Computed values

| formula | space group | system | theory | interatomic distance of the most elongated W-C neighbor pair at 27.5% strain in tension [Å] | interatomic distance of the most elongated W-C neighbor pair at 30% strain in tension [Å] |
|---|---|---|---|---|---|
| tungsten carbide | No. 187 | WC-type phase, hydrostatically compressed to 8 GPa, then stretched along [2-1-10], other stresses kept at their preload values, stress and strain measured from the preloaded state | r²SCAN | 2.376 | 2.379 |